{"formula": "vacancy-ordered double perovskite Cs2MoCl6", "case": "neutral native Cs interstitial, 36-atom supercell", "xc": "DFT (r2SCAN)", "remark": "doubtful", "density of states within about 0.4 eV of the Fermi level [states/eV per atom]": 0.281, "spin polarisation near the Fermi level [%]": 99.98}
{"formula": "WMoSi4", "sg": "Cmmm, No. 65", "case": "neutral Mo monovacancy, 36-atom supercell", "xc": "DFT-PBE", "density of states within about 0.4 eV of the Fermi level [states/eV per atom]": 0.132}
{"formula": "Al", "sg": "Fm-3m, No. 225", "case": "neutral lattice vacancy, 36-atom supercell", "xc": "DFT-PBEsol", "density of states within about 0.4 eV of the Fermi level [states/eV per atom]": 0.415}
{"formula": "C49 HfSi2", "sg": "Cmcm", "case": "Ge substituting for Si (next to 4 Hf and 4 Si), 12.5% Ge", "xc": "DFT (LDA)", "density of states within about 0.4 eV of the Fermi level [states/eV per atom]": 0.256}
{"formula": "Hf3NbN4", "sg": "Pm-3m", "case": "neutral Hf-on-Nb antisite, 32-atom cell", "xc": "RPBE", "remark": "doubtful", "density of states within about 0.4 eV of the Fermi level [states/eV per atom]": 0.347}
{"formula": "ThGeTe", "sg": "I4/mmm, No. 139", "xc": "optB86b-vdW", "remark": "doubtful", "density of states within about 0.4 eV of the Fermi level [states/eV per atom]": 0.254}
{"formula": "hexagonal YSi2", "case": "Hf-for-Y substitution, 1/12 substitution", "xc": "DFT-PBE", "density of states within about 0.4 eV of the Fermi level [states/eV per atom]": 0.514}
{"formula": "CaPd2P2", "sg": "I4/mmm, No. 139", "xc": "DFT-PBEsol", "density of states within about 0.4 eV of the Fermi level [states/eV per atom]": 0.369}
{"formula": "MoAlB MAB phase", "sg": "Cmcm, No. 63", "case": "neutral Al monovacancy, 30-atom supercell", "xc": "DFT-PBEsol", "density of states within about 0.4 eV of the Fermi level [states/eV per atom]": 0.245}
{"formula": "ε-Fe2N-type W2C", "case": "neutral C monovacancy (site 1 of 2), 27-atom supercell", "xc": "DFT-PBE", "density of states within about 0.4 eV of the Fermi level [states/eV per atom]": 0.499}
{"formula": "fcc Cu", "xc": "PBE+D3", "density of states within about 0.4 eV of the Fermi level [states/eV per atom]": 0.276}
{"formula": "TiTaSi4", "sg": "Amm2", "case": "neutral Si vacancy (site 4 of 4), 30-atom cell", "xc": "DFT-PBE", "density of states within about 0.4 eV of the Fermi level [states/eV per atom]": 0.307}
{"formula": "Zr3Ti2Si3", "sg": "P63/mcm, No. 193", "xc": "DFT-PBEsol", "density of states within about 0.4 eV of the Fermi level [states/eV per atom]": 0.579}
{"formula": "Ba2AlSb", "sg": "Amm2", "xc": "DFT-PBE", "remark": "doubtful: the average over energy may be far from the value at the Fermi level itself, and can even change the other way", "density of states within about 0.4 eV of the Fermi level [states/eV per atom]": 0.718}
{"formula": "ZrV2", "sg": "I41/amd, No. 141", "case": "Na-for-Zr substitution, doped at 1 in 8, biaxially strained by +2.4% in the (001) plane", "xc": "AM05", "density of states within about 0.4 eV of the Fermi level [states/eV per atom]": 1.534}
{"formula": "Zn3Al5", "sg": "P2/m, No. 10", "case": "Sn-for-Zn substitution (next to 8 Al and 4 Zn), 1/12 substitution", "xc": "DFT (LDA)", "remark": "doubtful: the k-mesh, or the interpolation on it, may be too coarse", "density of states within about 0.4 eV of the Fermi level [states/eV per atom]": 0.338}